Formula  Space group  Case  Theory  Remark  Result
alpha-V2O5  Pmmn  +3% biaxial strain in the (100) plane, other dimensions held  LDA  doubtful: it relaxed to a cell whose proportions differ from the given one's by over 8%  energy relative to the unstrained structure 14.78 meV per atom; average of the two in-plane principal stresses (tension taken as positive) 6.154 GPa
BeZn3Te4  P-43m  -1.5% biaxial strain in the (001) plane  r²SCAN  -  energy relative to the unstrained structure 3.022 meV per atom; average of the two in-plane principal stresses (tension taken as positive) -1.220 GPa
GaAlN2  I-42d  -0.75% biaxial strain in the (001) plane  GGA-PBEsol  -  energy relative to the unstrained structure 1.172 meV per atom; average of the two in-plane principal stresses (tension taken as positive) -2.044 GPa
InSiTe3  P-31m  -1.6% uniaxial strain along [1-100]  MACE-MPA-0+D3(BJ) (machine-learned potential)  -  energy relative to the unstrained structure 1.372 meV per atom; tension-positive uniaxial stress -0.897 GPa
K2SrSnTe4  I-42m  -0.75% uniaxial strain along [100]  LDA  -  energy relative to the unstrained structure 0.225 meV per atom; tension-positive uniaxial stress -0.265 GPa
Ba3Sc4O9  R-3, #148  under biaxial strain of +1.5% in the (11-20) plane  PET-MAD-S 1.6 (machine-learned potential)  -  energy relative to the unstrained structure 5.216 meV per atom; average of the two in-plane principal stresses (tension taken as positive) 3.760 GPa
epsilon-Au3In  -  under biaxial strain of +1.5% in the (001) plane  HSE12s  doubtful  energy relative to the unstrained structure 3.829 meV per atom
2H-SiC  P6_3mc, #186  under +4.5% shear between [1-100] and [0001]  LDA  -  energy relative to the unstrained structure 9.945 meV per atom; σ_shear 6.907 GPa